Computed values

crystal, case, method, remark, result
bare Rh(111), "surface Rh atom (bonded to 9 Rh, and to Ge of the adsorbate; level with the adsorbate-free surface's top heavy atom) beside reacted GeCl4 (split into Ge (on Rh) and 4 × Cl (on Rh)), coverage 1.01 per nm²", r2SCAN on r2SCAN+rVV10 geometries, other products may be lower, "Bader effective charge of rhodium in the ground state -0.16 e; Q_Bader of Rh (final state, incl. core-hole charge) -0.25 e"
Rh_i in amorphous Ru46W28N26, "optimized from starting points in the largest free-volume pockets, avg. over sites", r2SCAN, a learned potential made the glass, "net Bader charge on Rh at the saddle point of the lowest-barrier jump 0.00 e; atomic volume of Rh from Bader analysis, saddle point of the easiest hop 15.6 Å³; μ(Rh) at the saddle point, lowest-barrier hop 0.0 μB; nearest-neighbor distance of Rh at the saddle point of the lowest-barrier hop 2.12 Å"
Rh_i in amorphous Ni50Ta50, "optimized from starting points in the largest free-volume pockets, avg. over sites", r2SCAN, a learned potential made the glass, Bader charge of Rh at its equilibrium site -1.15 e; atoms-in-molecules (AIM) volume of Rh at its stable site 17.5 Å³; local moment on the Rh atom at its resting site 0.0 μB; relaxed NN distance around Rh 2.48 Å
"one Rh atom on free-standing monolayer 1H-WS2 with two S vacancies, one in each face and as close as they can be", where it lands, r2SCAN+rVV10, -, q_Bader(Rh) -0.13 e; Hirshfeld magnetic moment of Rh 0.81 μB; net spin moment 1 μB; shortest rhodium–tungsten distance 2.59 Å
Rh single atom on defective free-standing 1H-MoS2 monolayer with a seven-atom vacancy (1 Mo + its 6 S neighbours), relaxed adsorption geometry, r2SCAN+rVV10, -, q_Bader(Rh) -0.54 e; Hirshfeld magnetic moment of Rh 0.05 μB; net spin moment 1 μB; shortest rhodium–molybdenum distance 2.43 Å
rhodium in place of an tungsten atom in amorphous W2N, arithmetic mean over sites, r2SCAN, a learned potential made the glass, q_Bader(Rh) -0.74 e; Bader atomic volume of Rh 16.8 Å³; on-site magnetic moment of Rh 0.0 μB; NN distance around Rh 2.40 Å
Rh_i in amorphous Al2O3, "charge: +1, configurational average over supercells", r2SCAN, a learned potential made the glass, atoms-in-molecules charge of Rh in the pre-migration state 0.40 e; net spin moment at the start of migration 0.5 μB; nearest-neighbour distance of Rh in the initial state of migration 2.08 Å; elastic strain energy of the glass network at the start of migration 1.64 eV
"one Rh atom on free-standing monolayer 1T-TiS2 with two S vacancies, one in each face and as close as they can be", where it lands, r2SCAN+rVV10, -, q_Bader(Rh) -0.63 e; shortest rhodium–sulfur distance 2.33 Å; shortest rhodium–titanium distance 2.42 Å
Rh_i in amorphous TiSi, "optimized from starting points in the largest free-volume pockets, avg. over sites", r2SCAN, a learned potential made the glass, "net Bader charge on Rh at the saddle point of the lowest-barrier jump -1.43 e; atomic volume of Rh from Bader analysis, saddle point of the easiest hop 20.2 Å³; μ(Rh) at the saddle point, lowest-barrier hop 0.0 μB; nearest-neighbor distance of Rh at the saddle point of the lowest-barrier hop 2.32 Å"
an extra Rh atom in amorphous Ru72B28, "relaxed from the largest voids, mean over sites", r2SCAN, a learned potential made the glass, "net Bader charge on Rh at the saddle point of the lowest-barrier jump -0.25 e; atomic volume of Rh from Bader analysis, saddle point of the easiest hop 14.0 Å³; μ(Rh) at the saddle point, lowest-barrier hop 0.0 μB; nearest-neighbor distance of Rh at the saddle point of the lowest-barrier hop 2.07 Å"